compound  space group  case  method  remark  result
BaMg2SbBi  P3m1, No. 156  phosphorus dopant on an antimony site (P_Sb), substituted fraction x = 1/9  PBEsol+D3(BJ)  doubtful: it includes the strain energy of another functional's geometry  substitution energy -0.19 eV
YbBr2  Pbcn, No. 60  (010) slab, film 8.1 angstroms in thickness  TM  4f levels left out  ionization energy 7.09 eV
spinel CdIn2O4  Fd-3m, No. 227  -  WC  -  theoretical widest gap near the Fermi level 0.978 eV; theoretical gap between filled and empty levels 0.978 eV
H2MnPO5  C2/c  S substituting for O (next to 1 P), 1 in 20  HSE12  not the ground state  theoretical widest gap near the Fermi level 2.890 eV; theoretical gap between filled and empty levels 2.890 eV; net spin moment of the cell 16 μB; largest spin moment on one atom 3.611 μB
NbMoSe3Te  Pmn21, No. 31  -  HSE06+D3(BJ)  doubtful: it includes the strain energy of another functional's geometry  energy of formation -0.69 eV/atom
Ru3Co2Ni  P3m1, No. 156  -  r2SCAN  -  theoretical band gap 0.00 eV
MgHgS2  P1, No. 1  zinc dopant on a magnesium site (Zn_Mg) (site 1 of 2), substituted fraction x = 1/8  r2SCAN-L  doubtful: it includes the strain energy of another functional's geometry  substitution energy 1.35 eV
rock-salt SrS  Fm-3m  (110) surface, 8.4 Å film  HSE06+BSE  -  binding energy of the lowest direct exciton 0.916 eV; energy of the lowest bright exciton 2.199 eV
Cd3Zn3S4Se2  C2  (100) surface, 6.0 Å film  HSE12  -  theoretical smallest direct gap 3.293 eV
Mg3Y3LuCo2  Pm  -  optB88-vdW  doubtful: it includes the strain energy of another functional's geometry  energy of formation -0.20 eV/atom
AgCrTiS4  P2/m  Ni substituting for Cr, 1 in 4  HSE06  doubtful: it includes the strain energy of another functional's geometry  substitution energy 1.83 eV
Nb4GaGe  P4/mcc  (101) surface, 4.0 Å film  r2SCAN  -  density of states within about 0.2 eV of the Fermi level 0.896 states/eV per atom